We ran PBEsol+DMFT on Fe2AlB2 MAB phase (under uniaxial strain of +2.4% in the [100] direction) and found that its largest screened d-shell local moment in the paramagnetic phase is 0.737 Bohr magnetons, its maximum short-time (τ = 0) d-shell moment is 1.800 Bohr magnetons and its mass enhancement m*/m is 2.246. We ran PBEsol+DMFT on Sc2TiO (P63/mmc) and found that its largest screened d-shell local moment in the paramagnetic phase is 0.203 Bohr magnetons, its maximum short-time (τ = 0) d-shell moment is 1.681 Bohr magnetons and its mass enhancement m*/m is 1.110. We ran PBEsol+DMFT on CdCu2O3 (Cmmm) and found that its largest screened d-shell local moment in the paramagnetic phase is 0.794 Bohr magnetons and its maximum short-time (τ = 0) d-shell moment is 0.921 Bohr magnetons. When CoPt2Ni9 (P4/mmm) (-1.6% uniaxial strain along [100]) is calculated with PBEsol+DMFT, the largest screened d-shell local moment in the paramagnetic phase is 1.493 Bohr magnetons and the maximum short-time (τ = 0) d-shell moment is 1.832 Bohr magnetons. We ran PBEsol+DMFT on La2YMn4Sn4 (Immm) (at p = 2 GPa) (remark: not the ground state) and found that its largest screened d-shell local moment in the paramagnetic phase is 3.646 Bohr magnetons and its maximum short-time (τ = 0) d-shell moment is 3.762 Bohr magnetons. When ScCr2AlO6 (R3) is calculated with PBEsol+DMFT, the largest screened d-shell local moment in the paramagnetic phase is 2.913 Bohr magnetons and the maximum short-time (τ = 0) d-shell moment is 3.057 Bohr magnetons. When Mn3Fe4Co (P2/m) is calculated with PBEsol+DMFT, the largest screened d-shell local moment in the paramagnetic phase is 1.724 Bohr magnetons and the maximum short-time (τ = 0) d-shell moment is 2.567 Bohr magnetons. We ran PBEsol+DMFT on Lu2Fe2O3Se2 (I4/mmm) (on the lattice of Pr2Fe2O3Se2) and found that its largest screened d-shell local moment in the paramagnetic phase is 3.762 Bohr magnetons and its maximum short-time (τ = 0) d-shell moment is 3.797 Bohr magnetons. When MoFe2Pt3 (P4/mmm) (biaxially strained by -0.8% in the (001) plane) is calculated with PBEsol+DMFT, the largest screened d-shell local moment in the paramagnetic phase is 2.517 Bohr magnetons and the maximum short-time (τ = 0) d-shell moment is 2.765 Bohr magnetons. We ran PBEsol+DMFT on Ba2MnSe4 (Fmmm) (remark: not the ground state) and found that its largest screened d-shell local moment in the paramagnetic phase is 3.497 Bohr magnetons and its maximum short-time (τ = 0) d-shell moment is 3.678 Bohr magnetons. When ZnNiN (P4/mmm) is calculated with PBEsol+DMFT, the largest screened d-shell local moment in the paramagnetic phase is 0.197 Bohr magnetons, the maximum short-time (τ = 0) d-shell moment is 1.015 Bohr magnetons and the mass enhancement m*/m is 1.572. When NiZn2Al (P63/mmc) is calculated with PBEsol+DMFT, the largest screened d-shell local moment in the paramagnetic phase is 0.016 Bohr magnetons, the maximum short-time (τ = 0) d-shell moment is 0.882 Bohr magnetons and the mass enhancement m*/m is 1.056. We ran PBEsol+DMFT on RuCoPbO6 (P312) and found that its largest screened d-shell local moment in the paramagnetic phase is 1.195 Bohr magnetons and its maximum short-time (τ = 0) d-shell moment is 1.998 Bohr magnetons. We ran PBEsol+DMFT on ScNbMnFe (P42/mmc) and found that its largest screened d-shell local moment in the paramagnetic phase is 0.652 Bohr magnetons, its maximum short-time (τ = 0) d-shell moment is 1.971 Bohr magnetons and its mass enhancement m*/m is 1.531. When γ-MoC (P-6m2) is calculated with PBEsol+DMFT, the largest screened d-shell local moment in the paramagnetic phase is 0.061 Bohr magnetons, the maximum short-time (τ = 0) d-shell moment is 1.705 Bohr magnetons and the mass enhancement m*/m is 1.062. When Ba2NiI (P21/m) (same cell size and shape as Sr2NiI) is calculated with PBEsol+DMFT, the largest screened d-shell local moment in the paramagnetic phase is 0.005 Bohr magnetons, the maximum short-time (τ = 0) d-shell moment is 0.450 Bohr magnetons and the mass enhancement m*/m is 1.000. We ran PBEsol+DMFT on Na2CuSbS4 (Pmm2) and found that its largest screened d-shell local moment in the paramagnetic phase is 0.064 Bohr magnetons, its maximum short-time (τ = 0) d-shell moment is 0.396 Bohr magnetons and its mass enhancement m*/m is 1.018. When NbCo4Ti5 (P4/mmm) (at 9 GPa) is calculated with PBEsol+DMFT, the largest screened d-shell local moment in the paramagnetic phase is 0.436 Bohr magnetons, the maximum short-time (τ = 0) d-shell moment is 1.752 Bohr magnetons and the mass enhancement m*/m is 1.505. We ran PBEsol+DMFT on LiZrRhSi (F-43m) and found that its largest screened d-shell local moment in the paramagnetic phase is 0.000 Bohr magnetons and its maximum short-time (τ = 0) d-shell moment is 1.208 Bohr magnetons. We ran PBEsol+DMFT on Rb2PdBrCl2I (Amm2) and found that its largest screened d-shell local moment in the paramagnetic phase is 0.003 Bohr magnetons and its maximum short-time (τ = 0) d-shell moment is 0.798 Bohr magnetons. When HRhS2 (Pmn21) is calculated with PBEsol+DMFT, the largest screened d-shell local moment in the paramagnetic phase is 0.030 Bohr magnetons and the maximum short-time (τ = 0) d-shell moment is 1.172 Bohr magnetons. When Ba2NiF6 (I4/mmm) is calculated with PBEsol+DMFT, the largest screened d-shell local moment in the paramagnetic phase is 1.927 Bohr magnetons and the maximum short-time (τ = 0) d-shell moment is 1.945 Bohr magnetons. We ran PBEsol+DMFT on SrCoSb (P63/mmc) and found that its largest screened d-shell local moment in the paramagnetic phase is 1.335 Bohr magnetons, its maximum short-time (τ = 0) d-shell moment is 1.641 Bohr magnetons and its mass enhancement m*/m is 6.912. We ran PBEsol+DMFT on Ti3Co3NiPtAl2 (Cm) (under uniaxial strain of -2.4% in the [010] direction) and found that its largest screened d-shell local moment in the paramagnetic phase is 0.606 Bohr magnetons, its maximum short-time (τ = 0) d-shell moment is 1.603 Bohr magnetons and its mass enhancement m*/m is 1.600. We ran PBEsol+DMFT on ordered MnS0.5Te0.5 (Pmc21) (same cell size and shape as Mg2STe) and found that its largest screened d-shell local moment in the paramagnetic phase is 4.456 Bohr magnetons and its maximum short-time (τ = 0) d-shell moment is 4.501 Bohr magnetons. When LaTiAl2O6 (P-3m1) is calculated with PBEsol+DMFT, the largest screened d-shell local moment in the paramagnetic phase is 0.986 Bohr magnetons and the maximum short-time (τ = 0) d-shell moment is 1.309 Bohr magnetons. When CoNiAl2 (Fm-3m) is calculated with PBEsol+DMFT, the largest screened d-shell local moment in the paramagnetic phase is 0.344 Bohr magnetons, the maximum short-time (τ = 0) d-shell moment is 1.338 Bohr magnetons and the mass enhancement m*/m is 1.518. We ran PBEsol+DMFT on Pd2GeO6 (C2/m) and found that its largest screened d-shell local moment in the paramagnetic phase is 0.037 Bohr magnetons and its maximum short-time (τ = 0) d-shell moment is 1.109 Bohr magnetons. We ran PBEsol+DMFT on Mg2NiAl (P63/mmc) (+1.5% [1-100] uniaxial strain, lateral dimensions fixed) and found that its largest screened d-shell local moment in the paramagnetic phase is 0.026 Bohr magnetons, its maximum short-time (τ = 0) d-shell moment is 0.904 Bohr magnetons and its mass enhancement m*/m is 1.072. We ran PBEsol+DMFT on Pt2NbS6 (C2/m) and found that its largest screened d-shell local moment in the paramagnetic phase is 0.481 Bohr magnetons, its maximum short-time (τ = 0) d-shell moment is 1.692 Bohr magnetons and its mass enhancement m*/m is 1.277. We ran PBEsol+DMFT on V4CrMn (P4/mmm) (biaxially strained by +1.2% in the (100) plane) and found that its largest screened d-shell local moment in the paramagnetic phase is 0.222 Bohr magnetons, its maximum short-time (τ = 0) d-shell moment is 1.942 Bohr magnetons and its mass enhancement m*/m is 1.262. When FePt3Ni3 (R3m) is calculated with PBEsol+DMFT, the largest screened d-shell local moment in the paramagnetic phase is 2.566 Bohr magnetons and the maximum short-time (τ = 0) d-shell moment is 2.806 Bohr magnetons.